First-principles data

1. L12 CrPd3 [Pm-3m]: r²SCAN bulk modulus 169 GPa
2. chalcopyrite magnesium germanium arsenide: r²SCAN bulk modulus 60 GPa
3. RaSi$_4$O$_9$ [P321, no. 150]: r²SCAN bulk modulus 121 GPa
4. SrCaYRuO$_6$ [Pc, no. 7]: r²SCAN bulk modulus 150 GPa